| formula | symmetry | case | theory | remark | result |
|---|---|---|---|---|---|
| gaseous CuF(dmap) | - | name: (1-dimethylamino-2-propoxo)fluorocopper | binary-encounter-Bethe (BEB) theory on Hartree-Fock orbitals with an ωB97M-V threshold | not checked against measurements; Hartree-Fock's electronic state may differ from DFT's | electron-impact ionisation rate coefficient for Maxwellian electrons at kT = 2 eV 2.8e-16 m³/s; electron-impact ionisation rate coefficient for Maxwellian electrons at kT = 3 eV 2.4e-15 m³/s; electron-impact ionisation rate coefficient for Maxwellian electrons at kT = 5 eV 1.7e-14 m³/s; electron-impact ionisation rate coefficient for Maxwellian electrons at kT = 10 eV 1e-13 m³/s |
| methylated amorphous SiO2 with 2.8 Si-CH3/nm² and 1.4 OH/nm² (model of SiOCH) | - | reaction O-H* + HfI4 → O-HfI3* + HI, 1.45 nm² surface unit cell, gas-phase pressure of 10 Pa | transition-state theory on optB88-vdW//r2SCAN+rVV10 | r2SCAN+rVV10 missed its lab check on sticking probabilities; one patch of a glass that a learned potential made; the slab may have a lower form | common logarithm of the net per-site reaction rate in s⁻¹ at 150 °C, competition from other reactions ignored 4.0; common logarithm of the net per-site reaction rate in s⁻¹ at 250 °C, competition from other reactions ignored 3.8; common logarithm of the net per-site reaction rate in s⁻¹ at 350 °C, competition from other reactions ignored 3.3; common logarithm of the net per-site reaction rate in s⁻¹ at 450 °C, competition from other reactions ignored 2.7 |
| otherwise H-terminated 4H-SiC(0001) with bilayer steps | - | reaction C2H5* → H* + C2H4(g) (β-hydride elimination; the group's β H atom goes to the C atom that bore the alkyl) at two neighbouring atoms of a step's edge (C-C2H5 and C-H), cell cross-section 2.62 nm² parallel to the surface | transition-state theory on RPBE//r2SCAN+rVV10 | not checked against measurements; a lower path may exist | log10 of the rate constant in s⁻¹ at 1100 °C 3.3; log10 of the rate constant in s⁻¹ at 1350 °C 5.1; log10 of the rate constant in s⁻¹ at 1600 °C 6.4 |
| electron-impact ion-pair formation from gas-phase Ru(NH2)2 yielding Ru(NH2)⁺ and NH2⁻ | - | - | r2SCAN-D4//ωB97X-D3(BJ) | not checked against measurements; a ground state's spin is unsure | thermochemical reaction threshold ΔE(0 K) 9.93 eV |
| reaction cyclo[CH(SiCl3)CHCHCHCH]* → cyclo[CH(SiCl2)CHCHCHCH]* + Cl* on Si-terminated TiSi(210) (axes b < c < a) | - | - | rev-vdW-DF2 | not checked against measurements | ΔEr (each adsorbed species calculated separately) -1.64 eV |
| the gas-phase reaction SiHMe(OEt)2 → SiMe(OEt) + EtOH | - | - | r2SCAN-D4//PBE0-D3(BJ) | not checked against measurements | ΔrH(298 K) 300.5 kJ/mol |
| La4Rh3 | I-43d, no. 220 | r2SCAN-optimized geometry | PBEsol + Boltzmann transport with a constant mean free path | the same calculation in r2SCAN missed its lab check | apparent carrier concentration from the magnitude of the mean Hall coefficient at 295 K 3.68 ×10²² cm⁻³; Hall mobility μH at 295 K per nanometer of mean free path 0.688 cm²/Vs |
| a-Si3N4 with 4.3 NH2/nm² and 4.3 NH/nm² | - | reaction Ru(tmm)(CO)3 → Ru(tmm)(CO)2* + CO (Ru(tmm)(CO)3 = tricarbonyl(trimethylenemethane)ruthenium) at a full inhibitor layer of CF3COOH (bound by CF3COOH + NH2* → C2O2F3* + NH3; 3.4 per nm²), less one molecule per cell,, 1.16 nm² surface unit cell, gas-phase pressure of 10 Pa | transition-state theory on r2SCAN+rVV10 | not checked against measurements; an unconfirmed saddle; its edge-sharing tetrahedra may be unusually reactive; one patch of a glass that a learned potential made; the slab has a lower form; with estimated vibrations | Arrhenius activation energy of the surface reaction starting from the adsorbed state at 250 °C 1.86 eV; log10(ν / s⁻¹) of the reaction out of the adsorbed state at 250 °C 13.5; log10 of the forward rate constant from the adsorbed state (s⁻¹) at 250 °C -4.5; base-10 logarithm of the reverse rate coefficient in s⁻¹ at 250 °C 7.8; log10 of the reactive sticking probability at 250 °C -15.7 |